Simulation summary

DFT-HSE06 predicts that the (110) surface of Ti4IrRh (P4/mmm) (8.6 Å film) has a work function φ of 4.25 eV.

DFT-r2SCAN gives the (100) surface of MoMn2B4 (Immm) (6.0 Å film) a work function φ of 4.87 eV.

DFT-PBEsol gives iron-site chromium in a sheet of Fe₂Ga₂S₅ (sublattice concentration 1/8) (remark: not the ground state) a work function φ of 3.83 eV.

DFT (LDA) gives the (112̄0) MgSc₄AgZn₂ surface (R3̄m) (film 9.6 angstroms in thickness) a work function φ of 3.22 eV.

DFT (LDA) gives the (110) MnFe₂CoNi₂ surface (P4/mmm) (film 6.9 angstroms in thickness) a work function φ of 4.56 eV.

DFT-r2SCAN gives a slab model of the (110) surface of CaPtZn₃ (~10 Å slab cut parallel to {112} of the tetragonal parent structure, with La occupying the outermost Ca sites) a work function φ of 3.22 eV.

DFT-HSE06 gives a slab model of the (110) surface of MnNi₃Ga (around 8 Å in thickness, indices relative to the ordered structure's axes, outermost Ni exchanged for Pt) (remark: doubtful: the cells may differ in a second way, such as a distortion that only some of them made, so their differences needn't come from the stated change) a work function φ of 4.43 eV.

r2SCAN+SOC gives the (101̄1) SrZn₂ surface (P6/mmm) (film 14.2 angstroms in thickness) a work function φ of 2.58 eV.

DFT-PBEsol predicts that the (101̄0) Ta₄W₅ surface (P3̄m1) (film 7.8 angstroms in thickness) has a work function φ of 4.18 eV.

r2SCAN+rVV10 gives the (110) Y₅Ir₄Ni surface (P4/mmm) (film 7.1 angstroms in thickness) a work function φ of 3.80 eV.

r2SCAN+rVV10+SOC gives a free-standing 2D crystal of PtNb₂Se₆ (C2/m) (1-layer-thick film) a work function φ of 5.25 eV.

HSE03 predicts that sulfur-site phosphorus (site 1 of 5) in a sheet of TiSn₄S₅Se₅ (sublattice concentration 1/10) (remark: doubtful) has a work function φ of 6.36 eV.

HSE12 predicts that the (001) PdTeI surface (P4₂/mmc) (film 5.6 angstroms in thickness) has a work function φ of 5.19 eV.

DFT-r2SCAN predicts that the (010) Ca₂Mn₂P₂N surface (C2/m) (film 5.5 angstroms in thickness) (remark: doubtful) has a work function φ of 3.93 eV.

MS1 predicts that the (110) Ti₂ZnAl surface (P4/mmm) (film 3.9 angstroms in thickness) has a work function φ of 3.77 eV.

DFT-r2SCAN gives the (100) ZrIn₂Ga surface (I4/mmm) (film 4.1 angstroms in thickness) a work function φ of 3.94 eV.